First-principles data

| formula | symmetry | method | result |
|---|---|---|---|
| KNdCl4 | P4/mmm | r2SCAN+rVV10 | bulk modulus 35 GPa |
| Tl2TeO3 | P-3 | DFT (r2SCAN) | ΔE_f -0.95 eV atom⁻¹ |